DFT results

Compound  Symmetry  System  Functional  Remark  Greatest distance moved by any host atom [Å]
CsInVCl6  P312  neutral V interstitial, 27-atom cell  r2SCAN  not the ground state  1.027
Hf6O  P-31m  neutral H interstitial, 28-atom cell  r2SCAN  -  0.026
K3MnH5  I4/mcm  neutral Mn interstitial (Mn_i), 36-atom cell  r2SCAN  not the ground state  1.278
PtAgCu3  I4mm  neutral H interstitial defect (H_i), 25-atom cell  r2SCAN  -  0.099
KMnSbCl6  P312  neutral H interstitial defect (H_i), 27-atom cell  r2SCAN  -  0.975
Ca2Cu3ZnGe4  P-4m2  neutral Ca interstitial (Ca_i), 30-atom cell  r2SCAN  -  1.246
Ga6NP2As3  C2  neutral H interstitial defect (H_i), 36-atom cell  r2SCAN  -  0.835
Li2UMo2O10  P-1  neutral O monovacancy (V_O) (site 1 of 5), 30-atom cell  r2SCAN  -  0.544